Simulation summary

Within RPBE, H at the (10-11)[1-210] symmetric tilt grain boundary in hcp Ru (1.52 solute atoms per nm²) (remark: the same calculation in r2SCAN missed its lab check) is found to have a segregation energy from its most stable site in bulk Ru (negative if bound) (most stable site) of -0.06 eV.